DFT results

formula, symmetry, system, method, remark, ΔE vs. P63mc order [meV atom⁻¹]
Br1 Sb1 Se1, "P3m1, No. 156", "P3m1 ordering, 38% unlike pairs", PET-OMat-S (machine-learned potential), doubtful: it includes the strain energy of another functional's geometry, 1.645